compound, symmetry, case, method, remark, result
2H-WS2, P63/mmc, "Nb on W's site, 2H polytype, at the measured lattice, charge -1, atom: W with 6 S at 2.40 Å, 3.2 Å from the defect", r²SCAN ΔSCF, "such values missed their lab check, which had only other elements", core-level W 4f binding-energy shift (relative to the perfect crystal) -0.52 eV; initial-state part of the W 4f shift (relative to the perfect crystal) -0.52 eV; final-state (screening) part of the W 4f shift (relative to the perfect crystal) 0.00 eV
amorphous HfO2 on monolayer WSe2, -, W atom (bonded to 5 Se at 2.47 to 2.55 Å; 2.6 Å from the defect's centre; 3.0 Å into the monolayer WSe2 from the interface) at a Se vacancy (charge -2; 1.6 Å into the monolayer WSe2 from the interface) in a stack, r²SCAN ΔSCF on HSE06+D3(BJ) geometries, atoms' shifts narrowly missed their lab check; one small model of the interface, core-level W 4f binding-energy shift (relative to the mean line inside the monolayer WSe2 without the defect) -1.24 eV